Computed values

We ran r²SCAN on MoCo3 (Pm-3m) and found that its magnetic moment is 0.3 μB per atom.
We ran LDA on I6 Mn1 Pb2 (P-31m) and found that its magnetic moment is 0.6 μB per atom.
When Co2 Pd3 Pt3 (Fmmm) is calculated with PBEsol, the magnetic moment is 0.7 μB per atom.
We ran r²SCAN on HfMn3P2 (I4mm) and found that its magnetic moment is 1.3 μB per atom.